{"compound": "monoclinic intermetallic PtPdNi3", "space_group": "C2/m, #12", "system": "neutral Pd_Ni center (next to 10 Ni and 2 Pt), 30-atom host supercell, chemical potentials taken from the elemental phases", "method": "PET-OMat-S (machine-learned potential)", "energy of formation [eV]": 0.1}
{"compound": "monoclinic Zn5Cd3S5Se3", "space_group": "Cm, #8", "system": "neutral V_Zn center (site 4 of 5), 32-atom host supercell, chemical potentials taken from the elemental phases", "method": "HSE06", "remark": "doubtful: it includes the strain energy of another functional's geometry", "energy of formation [eV]": 5.0}
{"compound": "tetragonal intermetallic MnAu5Cu", "space_group": "P4/mmm, #123", "system": "neutral V_Mn center, 28-atom host supercell, chemical potentials taken from the elemental phases", "method": "r2SCAN", "remark": "doubtful: it includes the strain energy of another functional's geometry", "energy of formation [eV]": 0.9}
{"compound": "orthorhombic magnesium yttrium gallium sulfide MgYGaS4", "space_group": "Imma, #74", "system": "neutral Mg_Ga center, 28-atom host supercell, chemical potentials taken from the elemental phases", "method": "LDA", "remark": "doubtful: it includes the strain energy of another functional's geometry", "energy of formation [eV]": -0.5}
{"compound": "orthorhombic zirconium nickel indium selenide ZrNiInSe3", "space_group": "Cmcm, #63", "system": "neutral V_Ni center, 36-atom host supercell, chemical potentials taken from the elemental phases", "method": "r2SCAN", "energy of formation [eV]": 0.5}
{"compound": "hexagonal intermetallic La6RhZn2", "space_group": "P-62m, #189", "system": "neutral Rh_i center, 27-atom host supercell, chemical potentials taken from the elemental phases", "method": "HSE06", "remark": "doubtful: it includes the strain energy of another functional's geometry", "energy of formation [eV]": -1.5}
{"compound": "Ga6P3AsSb2", "space_group": "P3m1", "system": "neutral Ga vacancy (site 4 of 6), 36-atom cell, from the pure elements", "method": "PBEsol+D3(BJ)", "remark": "doubtful: it includes the strain energy of another functional's geometry", "energy of formation [eV]": 4.1}
{"compound": "monoclinic intermetallic Ag3In5Sn", "space_group": "Cm, #8", "system": "neutral Ag_In center (site 3 of 5), 27-atom host supercell, chemical potentials taken from the elemental phases", "method": "r2SCAN", "energy of formation [eV]": 0.1}
{"compound": "monoclinic Sn4AsTe2S", "space_group": "P2/m, #10", "system": "neutral Sn_i center, 32-atom host supercell, chemical potentials taken from the elemental phases", "method": "PET-OMAD-S (machine-learned potential)", "energy of formation [eV]": 1.6}
{"compound": "monoclinic Zn3CdSTe3", "space_group": "Pm, #6", "system": "neutral S_Te center (site 1 of 3), 32-atom host supercell, chemical potentials taken from the elemental phases", "method": "PBEsol", "energy of formation [eV]": -0.5}
{"compound": "trigonal VW3S4Se4", "space_group": "P3m1, #156", "system": "neutral Vac_S center (site 2 of 4), 36-atom host supercell, chemical potentials taken from the elemental phases", "method": "HSE06+D3(BJ)", "remark": "doubtful: it includes the strain energy of another functional's geometry", "energy of formation [eV]": 2.4}
{"compound": "monoclinic titanium selenide Ti5Se8", "space_group": "C2/m, #12", "system": "neutral V_Se center (site 1 of 3), 26-atom cell, Se-rich growth conditions", "method": "PBEsol", "energy of formation [eV]": 3.4}
{"compound": "Sb2SSeTe", "space_group": "P1", "system": "neutral S vacancy (site 1 of 3), 30-atom cell, from the pure elements", "method": "rev-vdW-DF2", "remark": "doubtful: it includes the strain energy of another functional's geometry", "energy of formation [eV]": 1.5}
{"compound": "monoclinic Zn7CdSeTe7", "space_group": "Pm, #6", "system": "neutral V_Te center (site 3 of 7), 32-atom host supercell, chemical potentials taken from the elemental phases", "method": "optB88-vdW", "remark": "doubtful: it includes the strain energy of another functional's geometry", "energy of formation [eV]": 2.8}
{"compound": "La5In2As", "space_group": "I4/mcm", "system": "neutral As-on-In antisite, 32-atom cell, from the pure elements", "method": "vdW-DF2", "remark": "doubtful: it includes the strain energy of another functional's geometry", "energy of formation [eV]": -1.8}
{"compound": "Pd15CuIn4", "space_group": "P4/mmm", "system": "neutral Pd vacancy (site 6 of 6), 40-atom cell, from the pure elements", "method": "r2SCAN+D3(BJ)-ATM", "remark": "doubtful: it includes the strain energy of another functional's geometry", "energy of formation [eV]": 1.2}
{"compound": "triclinic Pb3MgS3Se", "space_group": "P1, #1", "system": "neutral V_Pb center (site 1 of 3), 32-atom host supercell, chemical potentials taken from the elemental phases", "method": "r2SCAN", "energy of formation [eV]": 2.4}
{"compound": "Nb2W3Mo2", "space_group": "R-3m", "system": "neutral W vacancy (next to 6 Mo and 2 W), 28-atom cell, from the pure elements", "method": "SevenNet-0 (machine-learned potential)", "energy of formation [eV]": 3.4}
{"compound": "NiAg5Cu6Sn4", "space_group": "Pm", "system": "neutral Ag-on-Cu antisite (next to 2 Ag, 4 Cu, 2 Ni and 4 Sn), 32-atom cell, from the pure elements", "method": "LDA", "remark": "doubtful: it includes the strain energy of another functional's geometry", "energy of formation [eV]": 0.0}
{"compound": "Ba3Mg4Au4", "space_group": "Immm", "system": "neutral B interstitial, 33-atom cell, from the pure elements", "method": "PET-MAD-S 1.6 (machine-learned potential)", "energy of formation [eV]": 1.7}
{"compound": "monoclinic titanium oxide Ti5O", "space_group": "C2/c, #15", "system": "neutral N_i center, 36-atom cell, Ti-rich growth conditions", "method": "HSE06", "remark": "doubtful: it includes the strain energy of another functional's geometry", "energy of formation [eV]": -4.1}
{"compound": "tetragonal intermetallic TiCoPdGa", "space_group": "I-4m2, #119", "system": "neutral Ti_Pd center, 32-atom host supercell, chemical potentials taken from the elemental phases", "method": "r2SCAN-L", "remark": "doubtful: it includes the strain energy of another functional's geometry", "energy of formation [eV]": 0.8}
{"compound": "Y2PtAl", "space_group": "P4/mmm", "system": "neutral Al vacancy, 32-atom cell, from the pure elements", "method": "PBEsol", "energy of formation [eV]": 1.2}
{"compound": "tetragonal intermetallic AgCu2", "space_group": "I4/mmm, #139", "system": "neutral Ag_Cu center, 27-atom cell, Cu-rich growth conditions", "method": "r2SCAN+D4", "energy of formation [eV]": -0.1}